compound  system  theory  remark  result
otherwise adsorbate-free InAs(110) surface  reaction CH3* + H* → CH4(g) (recombinative desorption) at two top atoms that face each other across a trough (In-CH3 and As-H), 1.57 nm² cell  transition-state theory on ωB97M-V//r²SCAN+rVV10  r2SCAN+rVV10 missed its lab check on barriers  log10[k(400 °C)/s⁻¹] 2.9; log10[k(550 °C)/s⁻¹] 4.5; log10[k(700 °C)/s⁻¹] 5.7
W(110) with 0.9 F/nm² on the terrace  etch step *WOF + *F → WOF2(g) (the W is an adatom, and takes F from the terrace), 1.13 nm² cell  transition-state theory on rev-vdW-DF2//r²SCAN+rVV10  not checked against measurements; a higher saddle may lie on the way; the products lie above the transition state  lg(k/s⁻¹) for passage over the barrier at 25 °C 4.4; lg(k/s⁻¹) for passage over the barrier at 250 °C 8.0; lg(k/s⁻¹) for passage over the barrier at 600 °C 9.9
4H-SiC(0001):H, one H atom per outermost Si  reaction Si-H* + WF6 → Si-WF5* + HF (ligand exchange on a hydrogen-ended surface), 0.98 nm² cell  transition-state theory on r²SCAN+rVV10  not checked against measurements; a lower path may exist; on the hexagonally stacked one of this polytype's two terraces  log10 of the rate constant (s⁻¹) for reaction from the adsorbed state at 300 °C -14.2; log10 of the rate constant (s⁻¹) for reaction from the adsorbed state at 400 °C -10.3
(101) surface of α-cristobalite SiO2 with 4.9 Q³ silanols per nm²  reaction O-SiHCl2* + H2O → O-SiCl2(OH)* + H2 (co-reactant's ligand exchange; following O-H* + SiHCl3 → O-SiHCl2* + HCl; the grafted Si is bonded to one O of the surface), 1.63 nm² cell  transition-state theory on HSE06-D3(BJ)//r²SCAN+rVV10 with a CCSD(T) cluster correction  r2SCAN+rVV10 missed its lab check on barriers  log10 of the rate constant (s⁻¹) for reaction from the adsorbed state at 300 °C -1.9; log10 of the rate constant (s⁻¹) for reaction from the adsorbed state at 400 °C 0.0
beta-Si3N4 (0001) surface, 6.0 NH2/nm² + 6.0 NH/nm²  reaction N-H* + SiHCl3 → N-SiHCl2* + HCl (first ligand exchange), 1.50 nm² cell  transition-state theory on ωB97M-V//r²SCAN+rVV10  r2SCAN+rVV10 missed its lab check on barriers; a lower path may exist  log10 of the rate constant in s⁻¹ from the adsorbed state at 100 °C 5.1; log10 of the rate constant in s⁻¹ from the adsorbed state at 200 °C 6.5
TiN(100) surface without adsorbates  reaction CoCp(CO)2 → Co(C5H5)(CO)* + CO* (dissociative adsorption), 1.16 nm² cell  transition-state theory on r²SCAN+rVV10  this method missed its lab check on barriers; its electronic state is in doubt  log10 of the rate constant in s⁻¹ from the adsorbed state at 100 °C 9.0; log10 of the rate constant in s⁻¹ from the adsorbed state at 200 °C 9.9; log10 of the rate constant in s⁻¹ from the adsorbed state at 300 °C 10.5; log10 of the rate constant in s⁻¹ from the adsorbed state at 400 °C 11.0
AlN (10-10) surface, NH2:Al = 1:1 and H:N = 1:1 in the top layer, NH2 on Al and H on N  reaction N-H* + N-Ga(NH2)2* → (N)2Ga(NH2)* + NH3 (condensation; following N-H* + GaMe3 → N-GaMe2* + CH4 and then N-GaMe2* + NH3 → N-GaMe(NH2)* + CH4 and then N-GaMe(NH2)* + NH3 → N-Ga(NH2)2* + CH4; the grafted Ga is bonded to one N and one NH2 of the surface), 0.93 nm² cell  transition-state theory on r²SCAN+rVV10  not checked against measurements; the products lie above the transition state  log10[k(100 °C)/s⁻¹] 2.6; log10[k(200 °C)/s⁻¹] 4.7; log10[k(300 °C)/s⁻¹] 6.1; log10[k(400 °C)/s⁻¹] 7.0
pristine Ir(111) surface  reaction RuO4 → RuO3* + O* (dissociative adsorption), 1.02 nm² cell  transition-state theory on RPBE//r²SCAN+rVV10  r2SCAN+rVV10 missed its lab check on barriers; a barrierless path may exist; a lower path may exist  log10 of the rate constant in s⁻¹ from the adsorbed state at 100 °C 8.8; log10 of the rate constant in s⁻¹ from the adsorbed state at 200 °C 9.7; log10 of the rate constant in s⁻¹ from the adsorbed state at 300 °C 10.3; log10 of the rate constant in s⁻¹ from the adsorbed state at 400 °C 10.7